DFT results

* MgGe3S2Se2 in R-3m: DFT-PBEsol lowest optical phonon at the zone centre (negative if imaginary) -31.45 cm⁻¹
* Cd2MgZn3Se6 in P1: DFT-PBEsol formation energy -0.72 eV per atom